Formula  Case  Theory  Remark  Result
antiparallel bilayer of Bi2Te3 sliding from AbCaB CbAcB to AbCaB AcBaC stacking  stacking notation starts at the bottom, capitals mark anions  rev-vdW-DF2  not checked against measurements; sensitive to the choice of valence shells  interlayer binding energy 20.45 meV/Å²; sliding barrier 35.89 meV per unit cell; sliding barrier per area 2.162 meV/Å²; peak interlayer shear stress 437 MPa
WS<sub>2</sub>, 5 layers, AbA-BcB-CbC-BcB-CaC stacked  stacking notation starts at the bottom, capitals mark anions  optB86b-vdW  not checked against measurements; this method probably binds layers somewhat too strongly  interlayer binding energy (per interface) 25.25 meV/Å²
parallel-aligned van der Waals bilayer of CdCl<sub>2</sub> atop GaSe undergoing the AbbA BcA to AbbA CaB sliding transition  registry given bottom first, anions in caps, strained to a shared lattice constant a  rev-vdW-DF2  not checked against measurements; sensitive to the choice of valence shells  interlayer binding energy (in AbbA CaB stacking) 13.46 meV/Å²; sliding barrier (out of AbbA CaB stacking) 13.33 meV per unit cell; sliding barrier per area (out of AbbA CaB stacking) 1.067 meV/Å²; sliding barrier (out of AbbA BcA stacking) 12.29 meV per unit cell; peak interlayer shear stress (out of AbbA CaB stacking) 247 MPa
parallel CdCl<sub>2</sub>-on-ZrSe<sub>2</sub> bilayer undergoing a sliding-induced stacking transition from AbC AbC to AbC BcA  registry given bottom first, anions in caps, strained to a shared lattice constant a  optB86b-vdW  not checked against measurements; sensitive to the choice of valence shells  interlayer binding energy (in AbC AbC stacking) 18.09 meV/Å²; sliding barrier (out of AbC AbC stacking) 19.23 meV per unit cell; sliding barrier per area (out of AbC AbC stacking) 1.553 meV/Å²; sliding barrier (out of AbC BcA stacking) 7.82 meV per unit cell; peak interlayer shear stress (out of AbC AbC stacking) 321 MPa
bilayer of GaSe-type GaInS2 (S-In-Ga-S from the bottom) on SnS2 sliding from AbC AccA to AbC BaaB stacking  registry given bottom first, anions in caps, strained to a shared lattice constant a  optB86b-vdW  not checked against measurements; this method probably binds layers somewhat too strongly  interlayer binding energy (in AbC AccA stacking) 19.59 meV/Å²; sliding barrier (out of AbC AccA stacking) 19.26 meV per unit cell; sliding barrier per area (out of AbC AccA stacking) 1.628 meV/Å²; sliding barrier (out of AbC BaaB stacking) 12.02 meV per unit cell
bilayer of WSiGeN4 (N-Ge-N-W-N-Si-N from the bottom) on MoSi2N4 sliding from AbBcBbA BcCaCcB to AbBcBbA CaAbAaC stacking  registry given bottom first, anions in caps, strained to a shared lattice constant a  LDA  not checked against measurements; the LDA lacks long-range dispersion  interlayer binding energy (in AbBcBbA BcCaCcB stacking) 9.90 meV/Å²
monolayer PtS2 on a polar monolayer of CuBiP2S6  √3×√3 on 1×1 cells, rotated by 30°, the polar layer strained to fit, the polar layer's dipole away from PtS2, which lies on its side without the Cu  optB86b-vdW  not checked against measurements; this method probably binds layers somewhat too strongly  interlayer binding energy 21.34 meV/Å²
a bilayer of MoSSe (Se-Mo-S from the bottom) on MoSSe (S-Mo-Se from the bottom) sliding from AbA BcB to AbA CaC stacking  at +4% biaxial strain, sites lettered from the bottom, anions in capitals  rev-vdW-DF2  not checked against measurements; sensitive to the choice of valence shells  interlayer binding energy 21.86 meV/Å²; sliding barrier 18.50 meV per unit cell; sliding barrier per area 1.896 meV/Å²; peak interlayer shear stress 495 MPa
bilayer heterojunction with a BN top layer and a polar CuInP<sub>2</sub>Se<sub>6</sub> bottom layer  √7×√7/1×1 supercell, twist angle 19°, polar layer strained to match, its polarization pointing away from BN, which is on its Cu-free side  optB86b-vdW  not checked against measurements; sensitive to the choice of valence shells  interlayer binding energy 18.24 meV/Å²; interlayer spacing between the facing atomic planes 3.440 Å
a bilayer of GaSe-type Ga2SeTe (Te-Ga-Ga-Se from the bottom) on ZrSe2 sliding from AbC AbbA to AbC BccB stacking  sites lettered from the bottom, anions in capitals, strained to a common lattice  rev-vdW-DF2  not checked against measurements; rough, as the gap is nearly or fully closed; sensitive to the choice of valence shells  interlayer binding energy (in AbC AbbA stacking) 19.03 meV/Å²; sliding barrier (out of AbC AbbA stacking) 26.48 meV per unit cell; sliding barrier per area (out of AbC AbbA stacking) 2.056 meV/Å²; sliding barrier (out of AbC BccB stacking) 8.10 meV per unit cell; peak interlayer shear stress (out of AbC AbbA stacking) 404 MPa
PtSSe-on-SnS<sub>2</sub> bilayer, with the PtSSe layer ordered S-Pt-Se upward, going from AbC AcB to AbC BaC stacking by sliding  registry given bottom first, anions in caps, strained to a shared lattice constant a  rev-vdW-DF2  not checked against measurements; sensitive to the choice of valence shells  interlayer binding energy (in AbC BaC stacking) 18.82 meV/Å²; sliding barrier (out of AbC BaC stacking) 22.37 meV per unit cell; sliding barrier per area (out of AbC BaC stacking) 1.938 meV/Å²; sliding barrier (out of AbC AcB stacking) 16.76 meV per unit cell; peak interlayer shear stress (out of AbC BaC stacking) 482 MPa
antiparallel bilayer of Bi2Se3 sliding from AbCaB CbAcB to AbCaB AcBaC stacking  stacking notation starts at the bottom, capitals mark anions  LDA  not checked against measurements; the LDA lacks long-range dispersion  interlayer binding energy 15.35 meV/Å²
a 5-layer stack of BN in Ab Bc Ca Ab Bc stacking  sites lettered from the bottom, anions in capitals  optB86b-vdW  not checked against measurements; this method probably binds layers somewhat too strongly  interlayer binding energy (per interface) 25.52 meV/Å²
a stack of MoSe2, MoSe2 and WSe2 (bottom to top) in AbA CaC AcA stacking  sites lettered from the bottom, anions in capitals, strained to a common lattice  optB86b-vdW  not checked against measurements; sensitive to the choice of valence shells  interlayer binding energy (per interface) 25.17 meV/Å²
GaSe/Al<sub>2</sub>Se<sub>3</sub> heterobilayer with polar α-In<sub>2</sub>Se<sub>3</sub>-type Al<sub>2</sub>Se<sub>3</sub>  1×1/1×1 stacking, polar layer strained to match, polarization pointing toward GaSe on its tetrahedral side  r2SCAN+rVV10  not checked against measurements  interlayer binding energy 14.69 meV/Å²; interlayer spacing between the facing atomic planes 3.330 Å; electrostatic potential step (vacuum above minus below) 1.875 V; electron transfer from the polar layer to GaSe 1.79 ×10¹² cm⁻²
bilayer of GaSe-type In2SSe (Se-In-In-S from the bottom) on GaSe-type In2SSe (S-In-In-Se from the bottom) sliding from AbbA BaaB to AbbA CbbC stacking  stacking notation starts at the bottom, capitals mark anions  LDA  not checked against measurements; the LDA lacks long-range dispersion  interlayer binding energy (in AbbA CbbC stacking) 10.00 meV/Å²